First-principles data

compound  symmetry  method  theoretical VBM–CBM gap [eV]
SnICl  Pnma  HSE  3.15
K2PdC4N4  I41/amd, no. 141  HSE  5.78
PtK2O  P4/mmm, no. 123  HSE  2.02
Pa3NaO8  Pm, no. 6  r²SCAN+rVV10  2.83
stibioclaudetite (SbAsO3)  P21/c  DD-r²SCANH with spin-orbit coupling  5.41
ordered Rb0.5Na0.5NbO3  Amm2, no. 38  DD-r²SCANH with spin-orbit coupling  4.29
ScCuRb2Br6  Fm-3m, no. 225  HSE  3.55
Au2LaLiP2  P-3m1, no. 164  r²SCAN  0.00